formula & space group & theory & density of states within about 0.2 eV of the Fermi level [states/eV per atom] & spin polarisation near the Fermi level [%] & shear modulus (Hill average) [GPa] & Young's modulus (Hill average) [GPa] & elastic constant C11 [GPa] & elastic constant C12 [GPa] \\
\hline
FrIrF6 & R-3 & PBEsol & 0.986 & -100 & 4.52 & 11.63 & 16.75 & 4.56 \\